| formula | symmetry | system | method | remark | ordinary weak-field Hall coefficient at 295 K (negative if electron-like) (averaged over directions) [×10⁻¹⁰ m³/C] |
|---|---|---|---|---|---|
| In9 Pt13 | C2/m | r2SCAN-optimized geometry with lattice parameters b < c < a | HSE06 + Boltzmann transport with a constant relaxation time | the same calculation in r2SCAN missed its lab check on Hall coefficients for a constant mean free path; the mean Hall coefficient's sign depends on the scattering that is assumed | 0.390 |